DFT results

Ti6CN5 (space group P2/m) | SevenNet-l3i5 (machine-learned potential) | E_f: -1.65 eV per atom
3C-SiC, neutral hydrogen at an interstitial site, periodic cell with 32 atoms | DFT (PBE) | greatest distance moved by any host atom: 0.169 Å
CsTlMg2Cl6 (space group P-6m2) | PBE0 (remark: doubtful: it includes the strain energy of another functional's geometry) | ΔH_mix relative to CsMgCl3 (P63/mmc) and TlMgCl3 (P63/mmc): 3.023 meV per atom
Al6Te2SSe3, substitutional antimony on the selenium site (site 2 of 2) in a sheet, 1 in every 9 substituted | DFT (PBEsol) | cell spin magnetic moment: 1 μB | maximum spin magnetic moment on a single atom: 0.190 μB
HfO2 (space group P42/nmc), (100) surface, 3.6 Å film | r2SCAN meta-GGA | VBM depth below vacuum: 6.37 eV
La2Si3O9 (space group P63/m), Ga substituting for Si, 1 in 6 | DFT-LDA | cell length a: 6.659 Å | unit-cell edge length c: 10.11 Å | ⟨dNN⟩ (dopant site, 4-fold coordination): 1.828 Å | lattice volume change on a per-atom basis: 0.160 %
wurtzite BP (space group P6_3mc), (11-20) slab, t_film = 7.9 Å | HSEsol | calculated bandgap energy: 1.82 eV; vs experiment: bulk BP (zinc blende, F-43m): band gap 2.0 eV
Si2CGe (space group R3m), (11-20) slab, t_film = 6.7 Å | PET-MAD-S 1.6 (machine-learned potential) (remark: doubtful: the cells may differ in a second way, such as a distortion that only some of them made, so their differences needn't come from the stated change) | specific surface energy: 0.71 J m⁻²
FeB-type TiSi (space group Pnma), (100) surface, 12.9 Å film | DFT (PBEsol) | average nearest-neighbor distance ⟨dNN⟩: 2.448 Å | film thickness measured between the outermost atomic centers: 11.29 Å | minimum atomic pair distance r_min: 2.365 Å
Cu3AgIn3Sn (space group Pmm2) | DFT (PBE) | volume: 19.4 Å3/atom
SnGe3Si2N8 (space group R3m), neutral vacant germanium site, relative to the pure elements, supercell of 28 atoms | PET-OMat-S (machine-learned potential) | formation enthalpy: 6.75 eV
Hf3ZrTi4Si8 (space group Pm), neutral vacant titanium site (site 1 of 4), periodic cell with 32 atoms | DFT-LDA | DOS within ~0.4 eV of EF: 0.441 states/eV per atom
β-V2O5 (space group P21/m), sheet, 2 layers | optB88-vdW | CBM effective mass: 0.69 m₀
MgZnSe2 (space group P3m1), (11-20) slab, t_film = 6.2 Å | DFT (PBE) | VBM depth below vacuum: 5.96 eV
CsI (space group Fm-3m), (110) slab, t_film = 10.8 Å | PBE+D3(BJ) | EA: 1.59 eV; vs experiment: CsI (Pm-3m): electron affinity 0.1 eV
Li15Si4 (space group I-43d), neutral vacant lithium site (13-fold site), supercell of 38 atoms, under lithium-rich conditions | r2SCAN meta-GGA (remark: doubtful: it includes the strain energy of another functional's geometry) | formation enthalpy: 1.35 eV